First-principles data

PBEsol+D3(BJ) run on SrGeP2O8 in C2/c, Si substituting for P, 1 in 8 finished: total magnetic moment per cell = 0.994 μ_B, largest single-site spin moment (m_max) = 0.599 μ_B
rVV10 run on BrCuH₆N₂ in C2/c, Ge_N, site fraction 1/12 (remark: doubtful: the moment doesn't fit the electron count, so bands are partly filled on this k-mesh) finished: total magnetic moment per cell = 0.667 μ_B, largest single-site spin moment (m_max) = 0.134 μ_B
r2SCAN run on CoPt in R3m, Ni_Co (site 3 of 4), doped with 6.25% nickel (remark: doubtful: differences from other cells or methods may come from unequal k-meshes, smearings or other settings) finished: total magnetic moment per cell = 33.53 μ_B
r2SCAN+D3(BJ)-ATM run on AgBr₆Fr₂La in Fm3̄m, Se_Br, site fraction 1/18 finished: total magnetic moment per cell = 1 μ_B, largest single-site spin moment (m_max) = 0.318 μ_B
r2SCAN run on Co7Pd4Ni3 in P3m1, Pt substituting for Pd (site 4 of 4), 8.33% Pt (remark: doubtful: differences from other cells or methods may come from unequal k-meshes, smearings or other settings) finished: total magnetic moment per cell = 49.32 μ_B
r2SCAN+D4 run on GaIn₂N₃ in P4̄m2, V_In× (site 2 of 3), calculated in a cell of 48 atoms finished: total magnetic moment per cell = 3 μ_B, largest single-site spin moment (m_max) = 0.714 μ_B
r2SCAN run on potassium hexafluoroiridate(IV) in P3̄m1, Hᵢ×, calculated in a cell of 27 atoms finished: total magnetic moment per cell = 2 μ_B, largest single-site spin moment (m_max) = 0.516 μ_B
PBEsol+SOC run on K2Li2SeTe in P4mm, Bi substituting for Te, 1 in 4 (remark: doubtful) finished: total magnetic moment per cell = 0.096 μ_B, largest single-site spin moment (m_max) = 0.027 μ_B
MN15-L run on As₃K₂ in Fmmm, V_As× (site 1 of 2), calculated in a cell of 30 atoms finished: total magnetic moment per cell = 1 μ_B, largest single-site spin moment (m_max) = 0.169 μ_B
WC run on SrPb3Te4 in Cmmm, neutral Sr vacancy, 32-atom cell finished: total magnetic moment per cell = 0.002 μ_B, largest single-site spin moment (m_max) = 0.001 μ_B
optB86b-vdW run on sodium hexafluorotitanate in P3̄1m, Ti_Na×, calculated in a cell of 27 atoms finished: total magnetic moment per cell = 3 μ_B, largest single-site spin moment (m_max) = 1.060 μ_B
Hartree-Fock run on åkermanite-type CuO₇Si₂Sr₂, Bi_Cu, site fraction 1/4 finished: total magnetic moment per cell = 2 μ_B, largest single-site spin moment (m_max) = 0.939 μ_B
r2SCAN run on AgInMg₂Se₄ in I4̄2m, Au_Mg, doped with 6.25% gold finished: total magnetic moment per cell = 1 μ_B, largest single-site spin moment (m_max) = 0.221 μ_B
r2SCAN run on BiBr₆CsLi₂ in R3̄, Pd_Li, site fraction 1/6 finished: total magnetic moment per cell = 1 μ_B, largest single-site spin moment (m_max) = 0.720 μ_B
PBEsol run on Cr₂GaKO₈ in C2/m, V_O× (site 1 of 3), calculated in a cell of 36 atoms finished: total magnetic moment per cell = 2 μ_B
LDA run on Dion–Jacobson phase CsNb₃O₁₀Sr₂, Ir_Nb (6-fold site), site fraction 1/6 (remark: doubtful: the moment doesn't fit the electron count, so bands are partly filled on this k-mesh) finished: total magnetic moment per cell = 1.894 μ_B, largest single-site spin moment (m_max) = 0.926 μ_B
rVV10 run on rhenium dioxide trifluoride in P2₁/c, Mo_Re, site fraction 1/8 finished: total magnetic moment per cell = 1 μ_B, largest single-site spin moment (m_max) = 0.570 μ_B
r2SCAN+D3(BJ)-ATM run on alpha-vanadium(V) oxide, H_O (1-fold site), doped with 10% hydrogen finished: total magnetic moment per cell = 1 μ_B, largest single-site spin moment (m_max) = 0.450 μ_B
optB86b-vdW run on ordered Cd₀.₅Zn₀.₅O in Pna2₁, Ag_Cd, site fraction 1/8 finished: total magnetic moment per cell = 1 μ_B, largest single-site spin moment (m_max) = 0.278 μ_B
PBEsol run on GeN₄SiZn₂ in I4̄2m, V_Si×, calculated in a cell of 40 atoms finished: total magnetic moment per cell = 3.998 μ_B, largest single-site spin moment (m_max) = 0.487 μ_B
DD-RSH-CAM run on Hf₃S₇SeZr in P3m1, I_S (site 1 of 7), site fraction 1/28 (remark: doubtful) finished: total magnetic moment per cell = 0.500 μ_B, largest single-site spin moment (m_max) = 0.064 μ_B
PBEsol run on Cl₆GeTlV in P312, Hᵢ×, calculated in a cell of 27 atoms finished: total magnetic moment per cell = 7 μ_B, largest single-site spin moment (m_max) = 2.069 μ_B
DD-r2SCANH run on InS₃Sc in Cc, Cl_S (next to 2 In and 1 Sc), site fraction 1/18 (remark: doubtful) finished: total magnetic moment per cell = 0.000 μ_B, largest single-site spin moment (m_max) = 0.068 μ_B
PBEsol run on barium tetrafluorobromate in I4̄, V_Ba× (12-fold site), calculated in a cell of 44 atoms finished: total magnetic moment per cell = 2 μ_B, largest single-site spin moment (m_max) = 0.100 μ_B
PBEsol run on Ca₂O₄Ti in Fddd, V_Ca×, calculated in a cell of 28 atoms finished: total magnetic moment per cell = 2 μ_B, largest single-site spin moment (m_max) = 0.264 μ_B
r2SCAN+rVV10 run on IGZO in R3m, H_Ga, site fraction 1/4 finished: total magnetic moment per cell = 2 μ_B, largest single-site spin moment (m_max) = 0.202 μ_B
PBEsol run on Pb₃S₄Sn in R3̄m, Snᵢ×, calculated in a cell of 32 atoms finished: total magnetic moment per cell = 0.098 μ_B, largest single-site spin moment (m_max) = 0.009 μ_B
PBEsol run on BaP3 in C2/m, Sn substituting for P (3-fold site), 1 in 24 (remark: doubtful) finished: total magnetic moment per cell = 0.295 μ_B, largest single-site spin moment (m_max) = 0.018 μ_B
EV93 run on RbS₂Sb in P1̄, Bi_S (site 1 of 4), site fraction 1/16 finished: total magnetic moment per cell = 1.019 μ_B, largest single-site spin moment (m_max) = 0.422 μ_B
r2SCAN run on laurionite-type BaClHO, V_Cl×, calculated in a cell of 32 atoms finished: total magnetic moment per cell = 1 μ_B, largest single-site spin moment (m_max) = 0.027 μ_B
BEEF-vdW run on AuCoO₂ in P6₃/mmc, Mn_Co, site fraction 1/8 finished: total magnetic moment per cell = 3.907 μ_B, largest single-site spin moment (m_max) = 3.282 μ_B
PBEsol run on Ga2S3 in Cm, Ge substituting for Ga (site 4 of 4), 1 in 12 (remark: doubtful: the cell isn't fully relaxed) finished: total magnetic moment per cell = 0.764 μ_B, largest single-site spin moment (m_max) = 0.139 μ_B